Mo4Sc4B3C3 (space group No. 2) by r²SCAN+D3(BJ) (remark: doubtful: it includes the strain energy of another functional's geometry) => E_mix (ref. Sc2Mo2C3 and Sc2Mo2B3, both C2/m) 9.743 meV per atom